DFT results

When Bi on Cd's site in wurtzite CdS (space group P63mc) is calculated with DD-RSH-CAM, the d_min(Bi–S), q = +2 is 2.59 Å, the displacement of Bi from the lattice site in charge state +2 is 0.05 Å, the d_min(Bi–S), q = +1 is 2.67 Å, the displacement of Bi from the lattice site in charge state +1 is 0.03 Å, the d_min(Bi–S), q = 0 is 2.67 Å and the displacement of Bi from the lattice site in charge state 0 is 0.69 Å.